Calculated properties

1. (2×2) phase of fcc-site O on Ir(111) at 1/4 ML coverage, surface Ir atom (bonded to H and 9 Ir; 1.2 Å below the adsorbate-free surface's top heavy atom; one of 3 alike) beside intact adsorbed AlEt3, coverage 0.98 per nm²: RPBE ΔSCF on r2SCAN+rVV10 geometries (remark: its lab check passed, but had no case like this; at best metastable, as a reacted form is lower) core-level Ir 4f7/2 binding energy (from the Fermi level, calibrated to one measured line) 60.26 eV, core-level Ir 4f7/2 binding-energy shift (relative to the substrate's own line) -0.55 eV